Crystal & Symmetry & Functional & ⟨d⟩ from the Hg site to its 12 NNs [Å] \\
\hline
LaHf$_2$Hg$_3$In$_6$ & C2/m, monoclinic & r2SCAN & 3.199 \\